Calculated properties

cuprite (Cu2O), Mg_Cu; DD-RSH-CAM (remark: spin-orbit coupling matters here, and is left out; this method missed its lab check); donor level (1+/0) above Ev: 1.66 eV; donor level (1+/0) below Ec: 0.68 eV
the gas-phase dissociative ionization e⁻ + GeCl2(NCMe) → GeCl2⁺ + MeCN + 2 e⁻, NCMe: acetonitrile; PBE0-D3(BJ)//ωB97X-D3(BJ) (remark: not checked against measurements); thermochemical threshold at 0 K: 10.52 eV
amorphous InGaO_x (In/Ga = 1/1), In atom (neighbours O at 2.04, 2.07 and 2.20 Å; nearest metal Ga at 3.03 Å; 1.58 Å from the defect) with the most spin in its sphere at an O vacancy holding one H (charge 0; as H on metal; the missing O was bonded to 1 In and 2 Ga; nearest metals In at 1.6 Å, Ga at 2.0 Å, Ga at 2.7 Å, Ga at 3.5 Å and In at 3.7 Å); r2SCAN (remark: a learned potential made the glass; this form is never the stable one in HSE06); s-orbital spin population in the atom's PAW sphere: 0.156 electrons; α minus β p-electron population in the atom's PAW sphere: 0.116 electrons; d-projected spin population within the atomic PAW sphere: -0.004 electrons
W (Im-3m), randomly distributed H interstitials, N_defects/N_sites = 6.0/100, static ions, directional average; LDA + Kubo-Greenwood on PBEsol geometries (remark: not checked against measurements); residual resistivity ρ0: 4.4 μΩ·cm; residual resistivity per unit defect concentration: 0.73 μΩ cm per % of sites
unsupported (100) nanosheet comprising 4 cationic layers of orthorhombic Pca21-Hf0.5Zr0.5O2, P along c, Hf and Zr ordered on alternate planes, F substituted for 2 O per 26 Å² on each face, 2 F per O removed; r2SCAN+rVV10 (remark: not checked against measurements; the k-mesh can miss a band edge); ionization potential E_vac − E_VBM at the positively polarized surface: 9.58 eV; E_vac − E_VBM at the negative polar surface: 9.62 eV; E_vac − E_CBM at the positive polar face: 4.90 eV; electron affinity (EA) on the face with negative polarisation charge: 4.94 eV; theoretical electronic band gap (counting any surface states): 4.68 eV
InGaZnO4 (amorphous), O atom (neighbours Ga at 1.85 Å (which has 4 O), Zn at 2.05 Å (5 O), In at 2.16 Å (5 O), Zn at 2.23 Å (4 O)), sample 4, generated by quenching, no defect introduced, smeared by 1 eV, energy axis anchored to the peak position measured for ZnO; r2SCAN with a full core hole (remark: such values missed their lab check; a learned potential made the glass); O K-edge XANES onset energy at σ = 0.25 Mb: 532.32 eV; O K-edge XAS centroid (528–548 eV): 538.30 eV; oxygen K-edge absorption peak energy (1st of 2 peaks): 534.8 eV; energy of the 2nd of 2 peaks in the O K-edge XANES: 542.3 eV
V-for-Nb substitution at a (11-20)-plane 180° domain wall in the R3c phase of LiNbO3, for the Y wall, with a charge-0 defect at (0, 0, 0) in rhombohedral coordinates of the non-polar parent and a wall defect density of 1 per 82 Å²; PBEsol on r2SCAN+rVV10 geometries (remark: not checked against measurements); migration barrier for the domain-wall step through the defect, easier direction: 0.276 eV; barrier to the wall stepping through the defect in the less favourable direction: 0.277 eV; overall migration barrier of the domain wall past the defect in the easier direction: 0.388 eV; Ea for domain-wall motion past the defect (overall, hard direction): 0.389 eV; pristine-wall migration barrier for the same area of wall: 0.172 eV
Ge(100)-(2×1):Cl with one Cl on each dimer atom, etch step (*Ge)2(*GeCl)GeCl + H(g) → (*Ge)2GeHCl + *GeCl• (H• breaking the Ge-Ge dimer bond), 1.28 nm² surface cell; r2SCAN+rVV10 (remark: this method missed its lab check on barriers; no saddle was found; semilocal DFT tends to lower or remove radicals' barriers; the barrier from the intact adsorbed state is unknown); activation energy from the initial state: 0.00 eV
the gas-phase dissociative ionization e⁻ + ZnEt(OH) → ZnEt⁺ + OH + 2 e⁻; CCSD(T)//ωB97X-D3(BJ) (remark: not checked against measurements); thermochemical threshold at 0 K: 11.41 eV
gas-phase dissociative ionization e⁻ + VO(OiPr)2 → VO(OiPr)⁺ + OiPr + 2 e⁻; r2SCAN-D4//ωB97X-D3(BJ) (remark: not checked against measurements); thermochemical threshold at 0 K: 11.83 eV
CH3NCH2 adsorbed on Si-terminated tetragonal WSi2(112); RPBE//rev-vdW-DF2 (remark: the same calculation in rev-vdW-DF2 missed its lab check on binding energies; the surface itself rearranges); G_ads (harmonic), 10 Pa, 200 °C: 0.44 eV; G_ads (harmonic), 10 Pa, 300 °C: 0.71 eV; G_ads (harmonic), 10 Pa, 400 °C: 0.98 eV
a-SiO2 (4.1 OH/nm²), reaction O-H* + Mo(NtBu)2(NMe2)2 → O-Mo(NtBu)2(NMe2)* + HNMe2 (Mo(NtBu)2(NMe2)2 = bis(tert-butylimido)bis(dimethylamido)molybdenum) at a full inhibitor layer of (dimethylamino)trimethylsilane (bound by SiMe3(NMe2) + H* → SiC3H9* + C2H7N; 2.8 per nm²), less one molecule per cell,, 1.45 nm² supercell; r2SCAN+rVV10 (remark: one patch of a glass that a learned potential made; the slab has a lower form); interatomic distance between the reacting hydrogen and nitrogen atoms at the transition state: 1.06 Å; interatomic distance between the reacting molybdenum and oxygen atoms at the transition state: 3.01 Å; interatomic distance between the reacting oxygen and hydrogen atoms at the transition state: 1.59 Å; interatomic distance between the reacting molybdenum and nitrogen atoms at the transition state: 2.20 Å
polar orthorhombic (Pca21) Hf0.5Zr0.5O2 with Ga on 6.25% of the cation sites and compensating vacancies on 1.56% of the O sites, clamped to the polar phase's (001) plane at -3% biaxial strain, in its own lowest orientation, one quasi-random Hf15Zr15Ga2O63 cell; r2SCAN+rVV10 (remark: not checked against measurements); theoretical electronic band gap (counting any defect levels): 4.01 eV
Hf0.5Zr0.5O2 (polar orthorhombic Pca2₁) doped with Mg on 3.12% of the cation sublattice and charge-balanced by vacancies on 1.56% of O sites, stress-free, one Zr16Hf15MgO63 SQS, monodomain, 1 = long axis, 3 = polarization direction with fluorite as the nonpolar reference; r2SCAN (remark: not checked against measurements); elastic stiffness coefficient c11 (Voigt notation): 351 GPa; elastic stiffness coefficient c22 (Voigt notation): 388 GPa; elastic stiffness coefficient c33 (Voigt notation): 391 GPa; elastic stiffness coefficient c23 (Voigt notation): 127 GPa; elastic stiffness coefficient c13 (Voigt notation): 103 GPa; elastic stiffness coefficient c12 (Voigt notation): 133 GPa
polar orthorhombic (Pca21) ZrO2 with Mn on 3.12% of the cation sites and compensating vacancies on 1.56% of the O sites, stress-free, one quasi-random Zr31MnO63 cell; r2SCAN+rVV10 (remark: not checked against measurements); one third of the trace of the optical dielectric tensor: 5.04
amorphous In-Ga-Zn oxide (In:Ga:Zn = 2:1:1), In atom (bonded to 5 O; 2.50 Å from the defect) at interstitial H (charge -1; as H on metal; nearest metals Zn at 1.7 Å, Zn at 1.7 Å, In at 2.5 Å, Ga at 3.0 Å and Zn at 3.2 Å); r2SCAN (remark: not checked against measurements; a learned potential made the glass; usually not the lowest form at this charge; without the cell's charged background, about 0.2 eV higher per unit of positive charge; with the core hole its sign may differ); initial-state In 1s core-level binding energy shift relative to the In average in the defect-free film: -0.37 eV; change in the atom's initial-state In 1s binding energy on introducing the defect: -0.14 eV